{"compound": "triclinic C30H40S2", "space_group": "#2", "method": "r2SCAN+rVV10", "C 2p orbital occupancy per atom": 3.2, "mean energy of the filled carbon 2p states measured from the valence band edge [eV]": -5.37, "H 1s orbital occupancy per atom": 0.7, "mean energy of the filled hydrogen 1s states measured from the valence band edge [eV]": -5.35, "S 3p orbital occupancy per atom": 3.9, "mean energy of the filled sulfur 3p states measured from the valence band edge [eV]": -3.73}
{"compound": "triclinic C8H2O3Br2", "space_group": "#2", "method": "r2SCAN+rVV10", "Br 4p orbital occupancy per atom": 5.0, "mean energy of the filled bromine 4p states measured from the valence band edge [eV]": -1.95}
{"compound": "CaPd2F8", "space_group": "C2/m", "method": "r²SCAN", "Pd 4d orbital occupancy per atom": 7.9, "mean energy of the filled palladium 4d states measured from the valence band edge [eV]": -2.44, "F 2p orbital occupancy per atom": 5.6, "mean energy of the filled fluorine 2p states measured from the valence band edge [eV]": -3.02}
{"compound": "darapskite (Na3(NO3)(SO4)·H2O)", "method": "r2SCAN+rVV10", "O 2p orbital occupancy per atom": 4.8, "mean energy of the filled oxygen 2p states measured from the valence band edge [eV]": -2.79}
{"compound": "orthorhombic MgPd2", "space_group": "#62", "method": "r²SCAN", "Pd 4d orbital occupancy per atom": 9.6, "occupied Pd 4d band center relative to the Fermi level [eV]": -2.61}
{"compound": "cubic TiIr2Zn", "space_group": "#225", "method": "r²SCAN", "Ti 3d orbital occupancy per atom": 2.9, "occupied Ti 3d band center relative to the Fermi level [eV]": -3.49, "Ir 5d orbital occupancy per atom": 8.1, "occupied Ir 5d band center relative to the Fermi level [eV]": -3.70, "Zn 3d orbital occupancy per atom": 10, "occupied Zn 3d band center relative to the Fermi level [eV]": -7.74}
{"compound": "tetragonal MgTi2Pt2CuZn2", "space_group": "#115", "method": "r²SCAN", "Ti 3d orbital occupancy per atom": 3.1, "occupied Ti 3d band center relative to the Fermi level [eV]": -1.93, "Pt 5d orbital occupancy per atom": 9.0, "occupied Pt 5d band center relative to the Fermi level [eV]": -3.87, "Cu 3d orbital occupancy per atom": 9.7, "occupied Cu 3d band center relative to the Fermi level [eV]": -3.16}
{"compound": "orthorhombic La12Co5Sn", "space_group": "#71", "method": "r²SCAN", "La 5d orbital occupancy per atom": 2.3, "occupied La 5d band center relative to the Fermi level [eV]": -1.55, "La 4f orbital occupancy per atom": 0.2, "occupied La 4f band center relative to the Fermi level [eV]": -1.30, "Co 3d orbital occupancy per atom": 7.9, "occupied Co 3d band center relative to the Fermi level [eV]": -1.72}